Calculated properties

DFT (r2SCAN) run on ordered Hg₀.₅Zn₀.₅S(11-20) (space group R3m, No. 160) finished: surface energy per unit area = 0.3 J/m^2
DFT (r2SCAN) run on anatase TiO₂ finished: volumetric mass density = 3.88 g/cc, decomposition energy ΔE_d (compound minus competing phases) = -152 meV/atom, E_coh per atom = 6.77 eV atom⁻¹; vs expt.: density 3.894 g/cm³ (anatase, 298 K, X-ray density from lattice parameters), cohesive energy 6.5625 eV per atom (anatase, 0 K)
DFT (r2SCAN) run on Ba₂(BO₃)Br (space group P-3m1, No. 164) finished: B_0 = 48 GPa
DFT (r2SCAN) run on Ca₂SBr₂ (space group P-3m1, No. 164) finished: volumetric mass density = 3.09 g/cc, decomposition energy ΔE_d (compound minus competing phases) = 10 meV/atom, E_coh per atom = 4.32 eV atom⁻¹
DFT (r2SCAN) run on SrAg₉Al₂(001) (space group I4₁/amd, No. 141) finished: surface energy per unit area = 1.0 J/m^2
r2SCAN+rVV10 run on Cs₂Te₂ (space group P6₃/mmc, No. 194) finished: volumetric mass density = 4.32 g/cc, E_coh per atom = 2.70 eV atom⁻¹
r2SCAN+rVV10 run on antiperovskite Mg₃PN finished: heat of formation = -0.9 eV atom⁻¹
r2SCAN+U+rVV10 run on SrCeV2O8 (space group I-4m2) finished: volumetric mass density = 4.44 g/cc
diffusion Monte Carlo on cohesion (with LDA's fixed nodes) run on Ba₈Sb₄H₂O (space group I4/mmm, No. 139) finished: DMC cohesive energy = 3.56 eV atom⁻¹
G0W0@r2SCAN run on PON₉ (space group P2₁/c, No. 14) finished: theoretical G0W0+SOC direct band gap = 7.89 eV, smallest vertical gap minus band gap by single-shot GW including spin-orbit effects = 0.02 eV
r2SCAN+rVV10 run on ZnAl₄As₄Se (space group R3m, No. 160) finished: B_0 = 75 GPa
r2SCAN+rVV10 run on rock salt CaO finished: G = 84 GPa, elastic modulus (E) = 204 GPa; vs expt.: shear modulus 80.59 GPa (300 K), Young's modulus 200 GPa (ceramic)
DFT (r2SCAN) run on LuSc₃Mn₄Si₄ (space group Pm, No. 6) finished: cell volume per atom = 17 Å^3/atom
r2SCAN+U run on K2NaMnF6 (space group I4/mmm) (remark: the magnetic order is undecided) finished: maximum local moment m_max = 3.29 Bohr magnetons, magnetic polarization J = 0.33 T, energy gain of the FM state over the most stable alternative spin configuration = 0.0 meV per magnetic atom
DFT (PBEsol) run on Cu2MnSn (space group Fm-3m) finished: volumetric mass density = 8.70 g/cc, decomposition energy ΔE_d (compound minus competing phases) = 161 meV/atom, DOS at E_F = 0.39 per eV per atom
AFQMC on cohesion (with the RPA's size correction) run on SrSiN2 (space group P21/c) finished: E_coh (AFQMC) = 5.40 eV atom⁻¹, ratio of the correlation contribution to the total cohesive energy = 40 %